Computed values

| crystal | symmetry | case | functional | remark | result |
|---|---|---|---|---|---|
| zircon-type hafnium silicate | - | v_{Hf}-Si_{Hf} associate, charge 0, spin 1, about C1 symmetry, nucleus: Hf with 8 O at 1.98 to 2.38 Å, 3.98 Å from the atom with the most spin | HSE06 | the isotropic part lacks core polarization | ¹⁷⁷Hf HFC principal value A_ii (lowest in magnitude) -5.54 MHz; ¹⁷⁷Hf A-tensor eigenvalue of intermediate magnitude -5.67 MHz; hafnium-177 hyperfine interaction tensor eigenvalue farthest from zero -6.28 MHz |
| α-cristobalite SiO₂(101) surface with 4.9 single silanol groups per nm² | - | band of the O-H stretch of weakly hydrogen-bonded OH bonded to Si (the lower in wavenumber of 2 such; 2 modes per cell) at the reacting site before the step O-H* + HfI4 → O-HfI3* + HI, 1.6 nm² supercell | r²SCAN+rVV10 | such values missed their lab check in r2SCAN+rVV10; rough for a hydrogen-bonded group | band position with Morse anharmonic correction 3499 cm^-1 |
| additional thallium atom in the amorphous Al₂O₃ matrix | - | q = +3, midgap Fermi level, mean over the most stable site in each supercell | r²SCAN+rVV10 on r²SCAN geometries | not checked against measurements; a learned potential made the glass | incorporation energy with respect to bulk Tl 4.67 eV; E_sol vs. isolated Tl atom 2.32 eV |
| amorphous multicomponent oxide with In, Ga and Zn cations in a mole ratio of 1:3:2 | - | Ga atom (neighbours O at 1.82, 1.85 and 1.85 Å; H at 1.67 Å; nearest metal Ga at 2.98 Å; 1.67 Å from the defect) at an O vacancy holding one H (charge +1; as H on metal; the missing O was bonded to 3 Ga; nearest metals Ga at 1.8 Å, Ga at 1.8 Å, Ga at 3.3 Å, Ga at 3.4 Å and Ga at 3.4 Å) | r²SCAN | not checked against measurements; a learned potential made the glass; without the cell's charged background, about 0.2 eV higher per unit of positive charge; with the core hole its sign may differ | Ga 1s BE shift (initial state only) vs. mean Ga BE of the defect-free film 0.79 eV; initial-state Ga 1s core-level binding energy shift relative to the same atom in the defect-free structure 0.24 eV |
| hydroxylated w-ZnO(0001) with a bridging OH coverage of 5.6 nm⁻² | - | surface Zn atom (bonded to 3 O, and to F of the adsorbate; 1.4 Å below the adsorbate-free surface's top heavy atom) beside intact adsorbed MoF6, adsorption density 0.92 nm⁻² | PBEsol ΔSCF on r²SCAN+rVV10 geometries | its lab check passed, but had no case like this; the slab has an unscreened polarization field; partly dissociated, with a bond stretched by over 18%; the slab's own field lowers the top's lines by roughly 0.2 eV against the substrate's; its calibration, in a metal, may not carry over; a bond of the surface opens | Zn 2p3/2 binding energy (referenced to the vacuum level of the adsorbate-free surface, calibrated to one measured line) 1023.95 eV |
| wurtzite AlN | P63mc | Ti on Al's site, charge 0, spin 1/2, about Cs symmetry, nucleus: Al with 4 N at 1.87 to 1.90 Å, 3.13 Å from the atom with the most spin, mean of 2 alike | DD-PBE0 on HSE06 geometries | - | N↑ − N↓ in the atom's Voronoi cell 0.003 electrons |
| O vacancy in amorphous Sn–Zn–O with a cation ratio Sn:Zn of 2:1 | - | 4 sites averaged, 2 Sn and 1 Zn around the O site | HSE06 | a learned potential made the glass; probably too shallow; leaves out levels buried in the valence band; some of its traps are shallow in r2SCAN, and may ionise in a larger cell | filled KS defect level referenced to the conduction-band minimum, charge 0 -1.20 eV |
| hafnium disulfide (HfS₂) | P3̄m1, trigonal | 1T, uniaxial stress, tensile along [21̄1̄0], other stress components fully relaxed | r²SCAN+rVV10 | past the first instability in r2SCAN+rVV10 | min. phonon freq. (15% tensile strain, small-supercell q-points, excl. Γ acoustic modes, imaginary if < 0) -1.04 THz; min. phonon freq. (22.5% tensile strain, small-supercell q-points, excl. Γ acoustic modes, imaginary if < 0) -3.91 THz |
| Si0.5Ge0.5(100)-(2×1), with one H on each dimer atom, then modified (added HF: 1.6 per nm²) | - | recoil ejection of H from the surface, kick along the outward normal to the H atom, which has 1 H-Ge bond to the surface and is outermost, 1.22 nm² cell at 0 K, one trajectory after a recoil of 3.326 eV | r²SCAN molecular dynamics | - | displacement of H along the outward surface normal after 2.26 fs 0.53 Å; displacement of H along the outward surface normal after 5.24 fs 1.05 Å; displacement of H along the outward surface normal after 9.7 fs 1.56 Å; displacement of H along the outward surface normal after 16.01 fs 2.05 Å |
| the aqueous cleavage of the Ge-O bond of Ge(GeH3)3-OGeH3 (a cluster model of germanium's native oxide) by HCl | - | 3 further explicit waters, etchant at 1 mol/L, its parts already together, associative path | ωB97M-V/SMD//B3LYP-D4 | this method missed its lab check; no saddle was found, so a constrained structure stands in for it | free energy of the Ge–Cl bond-forming transition state TS1 relative to the isolated reactants at 25 °C 22.8 kJ mol⁻¹; G(TS2) − G(separated reactants) for the Ge–O bond-breaking step at 25 °C -13.4 kJ mol⁻¹ |
| orthorhombic antimony trisulfide | - | Cuᵢ defect | HSE06 | a lower state may be missing; a charge may not be stable; this method missed its lab check | most positive thermodynamically stable charge state 3 e; lowest thermodynamically stable charge state -3 e |
| rhombohedral lanthanum aluminate | R3̄c, rhombohedral | Hᵢ-v_{La} associate, charge -2, C2 symmetry, local vibrational mode: the 2nd highest of 2, a bend or wag of H across its bond to O | HSE06 at r²SCAN's lattice | - | harmonic frequency ω 931 cm^-1 |